Calculations on the (010) face of Ag3O4 (P21/c, No. 14) (4.6 Å slab) with r2SCAN yield a density of states within about 0.2 eV of the Fermi level of 0.730 states/eV per atom.
Calculations on Zr3MoN6 (Cmc21, No. 36) with PET-OMat-S (machine-learned potential) yield an elastic Debye temperature of 511.4 K.